First-principles data

HfNb₂N₃ (hafnium niobium nitride) (I4/mmm) (-2% uniaxial strain along [001]) was studied in GGA-PBEsol, where its length of lattice vector a equals 3.131 Å, its cell parameter along the c axis equals 13.07 Å, its volumetric mass density equals 10.53 g/cm3, its average distance from each atom to its closest neighbor equals 2.147 Å, its minimum first-shell distance around N equals 2.134 Å and its largest N–ligand distance in the first coordination shell equals 2.268 Å.